When an interstitial Ar atom in tetragonal MgZnSe<sub>2</sub> (space group P-4m2) (chemically ordered alloy) is calculated with HSE06, the nearest-neighbor Ar-Zn distance (charge state +2) is 2.74 angstrom and the nearest-neighbor Ar-Mg distance (charge state 0) is 2.52 angstrom.